Relaxed structures from a DFT study of the ligand transfer F* + Zn(CH3)2 → CH3* + ZnF(CH3), which hands CH3 to a top Zr atom (originally bonded to 6 F) on β-ZrF4(-111)

They can include metastable forms and reference structures, such as a clean host or a free molecule. Learned potentials proposed many of the starting structures, and made any amorphous part.

A slab (C2F108H6ZnZr27), relaxed in r2SCAN+rVV10 with the first 40 atoms held:
144
Lattice="12.5928 0 0 -5.6259 14.2797 0 0 0 27.5" pbc="T T F"
F 6.562 5.092 6
F 6.148 13.282 6.017
F -0.37 8.184 6.238
F 1.135 10.67 6.421
F 6.27 8.835 6.526
F -0.159 4.394 6.559
F 0.443 13.901 6.705
F 3.51 0.959 6.776
F 0.489 1.557 6.794
F 4.364 11.042 6.801
F -3.847 11.376 6.829
F 8.179 2.036 6.931
F 2.119 6.652 6.933
F -2.265 6.295 7.135
F 5.268 2.695 7.272
Zr 12.093 0.12 7.498
Zr 0.02 9.569 7.461
F -1.667 10.677 7.642
F 10.385 1.208 7.726
Zr 5.885 4.556 7.659
F 4.163 5.598 7.713
Zr 5.387 9.849 7.846
Zr 4.942 0.502 7.925
Zr -1.109 5.087 8.024
F 9.955 3.728 8.215
F 3.912 8.376 8.154
F -2.123 13.208 8.306
F -4.617 13.315 8.34
F 6.993 10.913 8.529
F 7.528 3.866 8.616
F 1.436 8.527 8.563
Zr -3.421 11.593 8.655
F 5.202 13.104 8.728
Zr 8.681 2.07 8.759
F 0.542 6.084 8.799
Zr 2.582 6.747 8.757
F -1.248 8.412 8.835
F 6.688 1.378 8.873
F 6.454 6.139 8.859
F 0.396 10.797 9.154
F 6.274 8.597 9.34
F -0.283 3.621 9.375
F -3.405 9.606 9.398
F 8.811 0.096 9.462
F -0.174 0.949 9.478
F 4.395 10.834 9.53
F 0.051 13.414 9.466
F 4.042 1.563 9.57
F 5.013 3.988 9.568
F 2.641 4.791 9.676
F -1.962 6.071 9.757
F 4.331 6.812 10.073
F 8.294 7.268 10.127
F 10.353 2.159 10.178
F -1.767 11.547 10.173
F 2.145 12.143 10.185
F 1.726 2.496 10.367
Zr -2.417 7.99 10.415
Zr 4.073 12.692 10.38
F -4.281 12.042 10.611
Zr 6.246 7.139 10.723
F 7.936 2.634 10.807
Zr 3.613 3.171 10.764
F 1.877 7.272 10.812
Zr 0.132 11.919 10.835
Zr -0.319 2.311 10.961
F -0.484 7.877 11.146
F 5.959 12.799 11.106
F 6.801 5.16 11.223
F 0.791 9.945 11.437
F 5.625 8.973 11.608
F 5.586 2.81 11.651
F -0.854 4.257 11.722
F -2.53 9.366 11.828
F 0.311 0.489 11.874
F -0.49 13.79 11.851
F 3.725 14.069 11.896
F 4.029 11.334 11.984
F 9.229 4.306 12.13
F 3.506 4.62 12.145
F -2.54 6.709 12.134
F 3.453 1.714 12.19
F 3.113 8.965 12.219
F -3.101 13.619 12.298
F 5.054 6.655 12.423
F 7.477 7.379 12.398
F 10.877 1.927 12.521
Zr 7.282 3.621 12.487
Zr 1.073 8.192 12.495
F -1.005 11.419 12.529
F 1.438 12.13 12.496
Zr 7.558 12.774 12.498
F 0.909 2.795 12.642
F 6.312 11.142 13.069
F -3.763 11.184 13.078
F -0.119 6.516 13.19
Zr -1.76 5.154 13.327
Zr 4.741 9.746 13.283
F 8.163 2.006 13.412
F 2.338 6.727 13.393
Zr 4.1 0.052 13.524
F -0.732 8.892 13.556
F 5.589 13.56 13.574
F 5.543 4.231 13.656
F 7.789 5.173 13.845
Zr 9.897 0.708 13.87
Zr 4.069 5.738 14.043
F 1.559 9.671 13.954
Zr -2.114 10.394 13.995
F 9.13 8.745 14.105
F 5.114 1.52 14.213
F 6.485 8.87 14.176
F -4.697 13.281 14.31
F 2.884 13.49 14.278
F 10.115 3.696 14.381
F 2.742 4.024 14.411
F -0.093 4.361 14.445
F 4.12 8.189 14.36
F 0.25 13.387 14.366
F 2.488 1.157 14.497
Zr 7.792 7.227 14.501
F 3.6 10.971 14.464
F -2.137 12.645 14.457
F 9.803 6.365 14.642
Zr 1.57 11.776 14.562
F -0.477 1.557 14.677
Zr 1.144 2.705 14.742
F 5.906 6.431 14.85
F -0.273 10.968 14.97
F 9.702 1.094 15.69
H 6.77 10.649 15.665
F 3.582 5.943 15.843
F -2.682 10.441 15.797
H 5.679 12.031 15.909
F 7.905 7.487 16.352
C 6.446 11.409 16.38
F 1.887 11.959 16.4
F 1.23 2.898 16.608
Zn -4.618 12.484 16.847
H 2.538 0.234 16.912
H 5.998 10.9 17.235
H -2.195 13.018 17.228
C -3.129 13.551 17.426
H -3.172 13.761 18.497

A slab (C2F108H6ZnZr27), relaxed in r2SCAN+rVV10 with the first 40 atoms held:
144
Lattice="12.5928 0 0 -5.6259 14.2797 0 0 0 27.5" pbc="T T F"
F 6.562 5.092 6
F 6.148 13.282 6.017
F -0.37 8.184 6.238
F 1.135 10.67 6.421
F 6.27 8.835 6.526
F -0.159 4.394 6.559
F 0.443 13.901 6.705
F 3.51 0.959 6.776
F 0.489 1.557 6.794
F 4.364 11.042 6.801
F -3.847 11.376 6.829
F 8.179 2.036 6.931
F 2.119 6.652 6.933
F -2.265 6.295 7.135
F 5.268 2.695 7.272
Zr 12.093 0.12 7.498
Zr 0.02 9.569 7.461
F -1.667 10.677 7.642
F 10.385 1.208 7.726
Zr 5.885 4.556 7.659
F 4.163 5.598 7.713
Zr 5.387 9.849 7.846
Zr 4.942 0.502 7.925
Zr -1.109 5.087 8.024
F 9.955 3.728 8.215
F 3.912 8.376 8.154
F -2.123 13.208 8.306
F -4.617 13.315 8.34
F 6.993 10.913 8.529
F 7.528 3.866 8.616
F 1.436 8.527 8.563
Zr -3.421 11.593 8.655
F 5.202 13.104 8.728
Zr 8.681 2.07 8.759
F 0.542 6.084 8.799
Zr 2.582 6.747 8.757
F -1.248 8.412 8.835
F 6.688 1.378 8.873
F 6.454 6.139 8.859
F 0.396 10.797 9.154
F 6.275 8.596 9.339
F -0.284 3.622 9.375
F -3.405 9.606 9.399
F 8.811 0.096 9.461
F -0.175 0.95 9.479
F 4.395 10.834 9.53
F 0.051 13.414 9.466
F 4.043 1.563 9.571
F 5.012 3.988 9.569
F 2.64 4.79 9.675
F -1.962 6.071 9.757
F 4.331 6.811 10.073
F 8.293 7.267 10.126
F 10.352 2.159 10.181
F -1.767 11.547 10.174
F 2.144 12.143 10.184
F 1.726 2.495 10.366
Zr -2.418 7.989 10.415
Zr 4.073 12.692 10.379
F -4.282 12.043 10.61
Zr 6.247 7.139 10.723
F 7.935 2.635 10.809
Zr 3.613 3.172 10.763
F 1.876 7.272 10.814
Zr 0.131 11.918 10.835
Zr -0.319 2.312 10.962
F -0.485 7.879 11.147
F 5.957 12.806 11.104
F 6.803 5.16 11.223
F 0.791 9.945 11.437
F 5.623 8.971 11.605
F 5.584 2.811 11.653
F -0.856 4.257 11.722
F -2.533 9.365 11.829
F 0.312 0.492 11.875
F -0.491 13.791 11.85
F 3.722 14.069 11.896
F 4.028 11.335 11.983
F 9.229 4.303 12.134
F 3.507 4.623 12.142
F -2.54 6.707 12.133
F 3.45 1.717 12.194
F 3.112 8.966 12.219
F -3.102 13.623 12.297
F 5.056 6.655 12.424
F 7.478 7.382 12.397
F 10.879 1.926 12.526
Zr 7.281 3.622 12.489
Zr 1.072 8.192 12.495
F -1.004 11.417 12.529
F 1.438 12.132 12.496
Zr 7.558 12.776 12.496
F 0.912 2.798 12.642
F 6.313 11.141 13.055
F -3.763 11.186 13.074
F -0.12 6.518 13.191
Zr -1.76 5.153 13.329
Zr 4.74 9.746 13.281
F 8.161 2.007 13.415
F 2.336 6.727 13.393
Zr 4.099 0.056 13.523
F -0.734 8.895 13.558
F 5.588 13.559 13.574
F 5.544 4.234 13.656
F 7.788 5.177 13.845
Zr 9.894 0.703 13.868
Zr 4.068 5.741 14.044
F 1.557 9.672 13.954
Zr -2.116 10.396 13.996
F 9.13 8.748 14.109
F 5.118 1.522 14.21
F 6.483 8.873 14.174
F -4.699 13.28 14.309
F 2.88 13.49 14.277
F 10.116 3.697 14.386
F 2.75 4.025 14.408
F -0.092 4.36 14.439
F 4.119 8.188 14.358
F -2.136 12.645 14.449
F 0.248 13.388 14.367
F 2.494 1.154 14.509
Zr 7.791 7.229 14.502
F 3.6 10.971 14.46
F 9.803 6.368 14.641
Zr 1.567 11.775 14.561
F -0.464 1.555 14.681
Zr 1.151 2.705 14.742
F 5.905 6.434 14.853
F -0.274 10.969 14.975
H 6.774 10.757 15.544
F 9.713 1.084 15.69
F 3.581 5.946 15.844
F -2.692 10.457 15.796
H 5.592 11.992 16.035
F 7.906 7.486 16.353
C 6.447 11.396 16.367
F 1.895 11.959 16.397
F 1.226 2.933 16.605
Zn -4.674 12.545 16.838
H -2.32 13.426 16.935
H 2.163 0.468 17.241
H 6.122 10.754 17.189
C -3.256 13.692 17.432
H -3.095 13.588 18.507

A slab (C2F108H6ZnZr27), relaxed in r2SCAN+rVV10 with the first 40 atoms held:
144
Lattice="12.5928 0 0 -5.6259 14.2797 0 0 0 27.5" pbc="T T F"
F 6.562 5.092 6
F 6.148 13.282 6.017
F -0.37 8.184 6.238
F 1.135 10.67 6.421
F 6.27 8.835 6.526
F -0.159 4.394 6.559
F 0.443 13.901 6.705
F 3.51 0.959 6.776
F 0.489 1.557 6.794
F 4.364 11.042 6.801
F -3.847 11.376 6.829
F 8.179 2.036 6.931
F 2.119 6.652 6.933
F -2.265 6.295 7.135
F 5.268 2.695 7.272
Zr 12.093 0.12 7.498
Zr 0.02 9.569 7.461
F -1.667 10.677 7.642
F 10.385 1.208 7.726
Zr 5.885 4.556 7.659
F 4.163 5.598 7.713
Zr 5.387 9.849 7.846
Zr 4.942 0.502 7.925
Zr -1.109 5.087 8.024
F 9.955 3.728 8.215
F 3.912 8.376 8.154
F -2.123 13.208 8.306
F -4.617 13.315 8.34
F 6.993 10.913 8.529
F 7.528 3.866 8.616
F 1.436 8.527 8.563
Zr -3.421 11.593 8.655
F 5.202 13.104 8.728
Zr 8.681 2.07 8.759
F 0.542 6.084 8.799
Zr 2.582 6.747 8.757
F -1.248 8.412 8.835
F 6.688 1.378 8.873
F 6.454 6.139 8.859
F 0.396 10.797 9.154
F 6.274 8.596 9.339
F -0.284 3.621 9.375
F -3.405 9.605 9.399
F 8.811 0.096 9.462
F -0.174 0.949 9.478
F 4.396 10.834 9.53
F 0.051 13.415 9.466
F 4.042 1.564 9.569
F 5.012 3.989 9.568
F 2.641 4.791 9.675
F -1.962 6.071 9.757
F 4.331 6.812 10.073
F 8.293 7.267 10.127
F 10.352 2.158 10.179
F -1.767 11.547 10.173
F 2.145 12.143 10.183
F 1.726 2.496 10.367
Zr -2.417 7.989 10.415
Zr 4.073 12.691 10.38
F -4.281 12.042 10.611
Zr 6.246 7.139 10.722
F 7.935 2.635 10.807
Zr 3.613 3.172 10.763
F 1.876 7.27 10.812
Zr 0.132 11.918 10.835
Zr -0.319 2.311 10.961
F -0.485 7.878 11.145
F 5.958 12.796 11.107
F 6.802 5.16 11.223
F 0.795 9.944 11.436
F 5.628 8.975 11.607
F 5.585 2.811 11.65
F -0.855 4.256 11.722
F -2.53 9.366 11.829
F 0.309 0.488 11.873
F -0.492 13.789 11.851
F 3.725 14.069 11.896
F 4.027 11.333 11.984
F 9.228 4.306 12.13
F 3.506 4.622 12.144
F -2.541 6.709 12.133
F 3.452 1.714 12.191
F 3.114 8.962 12.217
F -3.102 13.621 12.298
F 5.054 6.656 12.423
F 7.476 7.38 12.398
F 10.877 1.927 12.523
Zr 7.282 3.621 12.487
Zr 1.073 8.192 12.493
F -1.002 11.415 12.526
F 1.438 12.131 12.496
Zr 7.558 12.773 12.499
F 0.909 2.795 12.642
F 6.309 11.143 13.076
F -3.764 11.182 13.075
F -0.12 6.515 13.189
Zr -1.761 5.153 13.327
Zr 4.74 9.744 13.282
F 8.162 2.006 13.411
F 2.335 6.727 13.393
Zr 4.1 0.053 13.524
F -0.73 8.892 13.556
F 5.589 13.562 13.576
F 5.542 4.233 13.655
F 7.788 5.174 13.845
Zr 9.896 0.707 13.87
Zr 4.068 5.741 14.043
F 1.561 9.671 13.952
Zr -2.115 10.393 13.992
F 9.13 8.745 14.103
F 5.12 1.52 14.206
F 6.483 8.873 14.179
F -4.696 13.281 14.31
F 2.883 13.489 14.278
F 10.115 3.696 14.382
F 2.743 4.026 14.41
F -0.093 4.361 14.445
F 4.119 8.184 14.358
F -2.136 12.639 14.449
F 0.249 13.386 14.366
F 2.491 1.158 14.499
Zr 7.792 7.228 14.502
F 3.603 10.969 14.465
F 9.802 6.366 14.641
Zr 1.57 11.775 14.562
F -0.474 1.558 14.679
Zr 1.145 2.706 14.742
F 5.906 6.432 14.851
F -0.271 10.966 14.969
F 9.703 1.094 15.69
H 6.751 10.653 15.696
F 3.582 5.943 15.844
F -2.682 10.44 15.795
H 5.683 12.051 15.945
F 7.906 7.491 16.352
C 6.449 11.423 16.41
F 1.888 11.958 16.399
F 1.234 2.9 16.608
H 2.533 0.25 16.948
Zn -4.598 12.483 16.856
H -2.167 13.033 17.146
H 6.005 10.927 17.275
C -3.096 13.541 17.415
H -3.089 13.699 18.496

A slab (CF107H3Zr27), relaxed in r2SCAN+rVV10 with the first 40 atoms held:
138
Lattice="12.5928 0 0 -5.6259 14.2797 0 0 0 27.5" pbc="T T F"
F 6.562 5.092 6
F 6.148 13.282 6.017
F -0.37 8.184 6.238
F 1.135 10.67 6.421
F 6.27 8.835 6.526
F -0.159 4.394 6.559
F 0.443 13.901 6.705
F 3.51 0.959 6.776
F 0.489 1.557 6.794
F 4.364 11.042 6.801
F -3.847 11.376 6.829
F 8.179 2.036 6.931
F 2.119 6.652 6.933
F -2.265 6.295 7.135
F 5.268 2.695 7.272
Zr 12.093 0.12 7.498
Zr 0.02 9.569 7.461
F -1.667 10.677 7.642
F 10.385 1.208 7.726
Zr 5.885 4.556 7.659
F 4.163 5.598 7.713
Zr 5.387 9.849 7.846
Zr 4.942 0.502 7.925
Zr -1.109 5.087 8.024
F 9.955 3.728 8.215
F 3.912 8.376 8.154
F -2.123 13.208 8.306
F -4.617 13.315 8.34
F 6.993 10.913 8.529
F 7.528 3.866 8.616
F 1.436 8.527 8.563
Zr -3.421 11.593 8.655
F 5.202 13.104 8.728
Zr 8.681 2.07 8.759
F 0.542 6.084 8.799
Zr 2.582 6.747 8.757
F -1.248 8.412 8.835
F 6.688 1.378 8.873
F 6.454 6.139 8.859
F 0.396 10.797 9.154
F -0.262 3.608 9.348
F 6.277 8.59 9.329
F -3.405 9.608 9.404
F 8.812 0.096 9.463
F -0.188 0.928 9.489
F 4.405 10.835 9.537
F 0.059 13.41 9.458
F 4.064 1.546 9.594
F 5.003 3.979 9.565
F 2.635 4.786 9.679
F -1.963 6.077 9.751
F 4.333 6.813 10.072
F 8.293 7.269 10.135
F 10.35 2.168 10.171
F -1.761 11.548 10.172
F 2.154 12.14 10.18
F 1.742 2.454 10.324
Zr -2.414 7.993 10.419
Zr 4.08 12.697 10.383
F -4.271 12.052 10.616
Zr 6.248 7.139 10.719
F 7.929 2.633 10.808
Zr 3.604 3.163 10.765
F 1.875 7.262 10.808
Zr 0.137 11.922 10.831
Zr -0.312 2.322 10.945
F -0.476 7.891 11.137
F 5.963 12.802 11.117
F 6.785 5.162 11.228
F 0.803 9.953 11.439
F 5.66 8.99 11.596
F 5.579 2.805 11.654
F -0.909 4.275 11.665
F -2.519 9.37 11.834
F -0.478 13.805 11.841
F 0.328 0.51 11.898
F 3.734 14.08 11.896
F 4.023 11.333 11.99
F 9.208 4.314 12.131
F 3.521 4.634 12.13
F -2.532 6.713 12.127
F 3.43 1.733 12.231
F 3.133 8.945 12.187
F -3.087 13.627 12.323
F 5.049 6.68 12.424
F 7.469 7.387 12.406
F 10.886 1.945 12.513
Zr 7.279 3.619 12.487
Zr 1.08 8.191 12.486
F -1 11.441 12.528
F 1.449 12.144 12.49
Zr -5.029 12.782 12.517
F 0.908 2.896 12.564
F 6.306 11.149 13.103
F -3.75 11.19 13.09
F -0.114 6.529 13.175
Zr -1.749 5.142 13.316
Zr 4.742 9.733 13.262
F 8.165 2.005 13.411
F 2.34 6.723 13.392
Zr 4.127 0.042 13.528
F -0.706 8.906 13.553
F 5.588 13.564 13.576
F 5.542 4.232 13.658
Zr 9.916 0.727 13.864
F 7.776 5.178 13.85
F 1.608 9.684 13.932
Zr 4.072 5.733 14.031
Zr -2.097 10.398 14
F 9.125 8.753 14.108
F 5.14 1.518 14.206
F 6.474 8.898 14.219
F -4.704 13.27 14.321
F 2.906 13.5 14.278
F 10.106 3.692 14.375
F 2.787 3.985 14.388
F -0.094 4.347 14.368
F 4.107 8.199 14.362
F 0.277 13.394 14.362
Zr 7.796 7.231 14.501
F 3.661 10.975 14.486
Zr 1.611 11.781 14.549
F -2.114 12.648 14.487
F 2.542 1.118 14.598
F -0.445 1.539 14.641
F 9.802 6.364 14.624
Zr 1.186 2.669 14.697
F 5.897 6.444 14.843
F -0.225 10.98 14.945
F 9.727 1.111 15.687
F 3.572 5.917 15.836
F -2.573 10.374 15.818
F 7.905 7.45 16.359
F 1.914 11.965 16.392
C 1.049 3.208 16.804
H 1.466 4.191 17.035
H 0.021 3.163 17.174
H 1.638 2.452 17.348

A slab (C2F108H6ZnZr27), relaxed in r2SCAN+rVV10 with the first 40 atoms held:
144
Lattice="12.5928 0 0 -5.6259 14.2797 0 0 0 27.5" pbc="T T F"
F 6.562 5.092 6
F 6.148 13.282 6.017
F -0.37 8.184 6.238
F 1.135 10.67 6.421
F 6.27 8.835 6.526
F -0.159 4.394 6.559
F 0.443 13.901 6.705
F 3.51 0.959 6.776
F 0.489 1.557 6.794
F 4.364 11.042 6.801
F -3.847 11.376 6.829
F 8.179 2.036 6.931
F 2.119 6.652 6.933
F -2.265 6.295 7.135
F 5.268 2.695 7.272
Zr 12.093 0.12 7.498
Zr 0.02 9.569 7.461
F -1.667 10.677 7.642
F 10.385 1.208 7.726
Zr 5.885 4.556 7.659
F 4.163 5.598 7.713
Zr 5.387 9.849 7.846
Zr 4.942 0.502 7.925
Zr -1.109 5.087 8.024
F 9.955 3.728 8.215
F 3.912 8.376 8.154
F -2.123 13.208 8.306
F -4.617 13.315 8.34
F 6.993 10.913 8.529
F 7.528 3.866 8.616
F 1.436 8.527 8.563
Zr -3.421 11.593 8.655
F 5.202 13.104 8.728
Zr 8.681 2.07 8.759
F 0.542 6.084 8.799
Zr 2.582 6.747 8.757
F -1.248 8.412 8.835
F 6.688 1.378 8.873
F 6.454 6.139 8.859
F 0.396 10.797 9.154
F 6.275 8.596 9.338
F -0.284 3.621 9.375
F -3.405 9.606 9.399
F 8.811 0.096 9.462
F -0.174 0.949 9.478
F 4.396 10.834 9.531
F 0.051 13.415 9.466
F 4.042 1.564 9.57
F 5.012 3.989 9.568
F 2.641 4.791 9.675
F -1.961 6.071 9.757
F 4.332 6.812 10.073
F 8.294 7.267 10.125
F 10.352 2.159 10.18
F -1.767 11.547 10.173
F 2.145 12.143 10.183
F 1.726 2.496 10.367
Zr -2.417 7.989 10.415
Zr 4.073 12.692 10.38
F -4.28 12.043 10.611
Zr 6.247 7.138 10.721
F 7.935 2.635 10.807
Zr 3.613 3.172 10.764
F 1.875 7.27 10.811
Zr 0.132 11.918 10.834
Zr -0.319 2.311 10.961
F -0.485 7.879 11.146
F 5.958 12.8 11.107
F 6.803 5.16 11.223
F 0.795 9.944 11.436
F 5.585 2.811 11.65
F 5.626 8.974 11.605
F -0.855 4.256 11.722
F -2.531 9.365 11.83
F 0.31 0.489 11.875
F -0.492 13.788 11.851
F 3.724 14.068 11.897
F 4.026 11.333 11.985
F 9.228 4.304 12.131
F 3.506 4.623 12.143
F -2.541 6.708 12.133
F 3.452 1.715 12.191
F 3.114 8.962 12.215
F -3.101 13.621 12.299
F 5.056 6.655 12.422
F 7.478 7.381 12.397
F 10.878 1.927 12.524
Zr 7.281 3.621 12.488
Zr 1.073 8.192 12.493
F -1.003 11.415 12.526
F 1.438 12.132 12.496
Zr 7.558 12.774 12.499
F 0.91 2.795 12.642
F 6.311 11.14 13.064
F -3.763 11.184 13.077
F -0.121 6.516 13.189
Zr -1.761 5.153 13.327
Zr 4.739 9.743 13.28
F 8.163 2.006 13.411
F 2.334 6.726 13.392
Zr 4.101 0.054 13.524
F -0.73 8.893 13.557
F 5.589 13.558 13.578
F 5.543 4.234 13.654
F 7.788 5.175 13.845
Zr 9.897 0.705 13.869
Zr 4.068 5.742 14.043
F 1.563 9.672 13.952
Zr -2.114 10.394 13.994
F 9.13 8.747 14.107
F 5.125 1.521 14.202
F 6.481 8.872 14.177
F -4.697 13.281 14.31
F 2.883 13.489 14.278
F 10.115 3.698 14.384
F 2.745 4.026 14.409
F -0.092 4.361 14.444
F 4.118 8.183 14.356
F -2.135 12.64 14.45
F 0.249 13.386 14.368
F 2.495 1.158 14.503
Zr 7.792 7.228 14.502
F 3.607 10.97 14.466
F 9.802 6.367 14.64
Zr 1.572 11.775 14.561
F -0.471 1.557 14.679
Zr 1.147 2.706 14.742
F 5.906 6.433 14.851
F -0.27 10.968 14.969
H 6.772 10.76 15.558
F 9.704 1.093 15.69
F 3.581 5.944 15.843
F -2.681 10.444 15.797
H 5.644 12.011 16.124
F 7.906 7.483 16.353
C 6.496 11.387 16.409
F 1.892 11.958 16.399
F 1.233 2.906 16.607
Zn -4.577 12.479 16.865
H 2.471 0.301 16.995
H -2.162 13.118 17.117
H 6.182 10.732 17.224
C -3.105 13.577 17.424
H -3.078 13.694 18.509
